Computed values

Within r2SCAN with the coupling to phonons, Zr3GeO (Cmcm) is found to have a Sommerfeld coefficient γ (r2SCAN, SOC-corrected where applicable) of 5.46 mJ/(mol K²).

InSb(P₂O₇)₂ (Pna2₁) was studied in DFT-r2SCAN, where its ΔH_f equals -2.17 eV atom⁻¹.

Within DFT-r2SCAN, SrAl₂H₂ (strontium aluminum hydride) (P-3m1) is found to have a current spin polarization (I_maj − I_min)/(I_maj + I_min) of 0.00 %, a minimum plasma frequency over all directions of 1.17 eV, an ω_p (maximum over directions) of 1.47 eV, a resistivity–MFP product of 135.5 10⁻¹⁶ Ω m², a ρ × λ (best axis) of 124.6 10⁻¹⁶ Ω m² and a ρλ along the worst axis of 164.5 10⁻¹⁶ Ω m².

The (110) surface of MnGa2 (P4/mmm) was studied in DFT-r2SCAN, where its specific surface energy equals 1.25 J m-2.

Experiment gives YOF (R-3m) a density of 5.23 g/cm³ (rhombohedral, powder, X-ray density, X-ray diffraction). Within r2SCAN+rVV10, rhombohedral YOF (R-3m) is found to have a D_calc of 5.28 g/cm^3, a formation energy with respect to competing phases of -31 meV atom⁻¹ and a cohesive energy E_c of 6.96 eV atom⁻¹.

Within r2SCAN+D4, Bi₄TeSe₂ (R-3m) is found to have an atomic volume of 32.2 Å³ per atom.

Within r2SCAN with independent particles and HSE06's gap, Bi4Ta2O11 (P-1) (gap: HSE06, wavelength: 589, thickness: 500) is found to have a spread of the absorption onset energy E_onset between polarisations of 0.11 eV, an α(589 nm) of 0.00 per μm, a theoretical maximum solar cell efficiency for a film 500 nm thick of 0.0 %, a high-frequency dielectric constant ε_∞ in the independent-particle approximation of 5.35 and an Abbe no. of 21.2.

Y₂CrO₆ (yttrium chromium oxide) (I-42m) was studied in r2SCAN+U, where its atomic volume equals 13.5 Å³ per atom.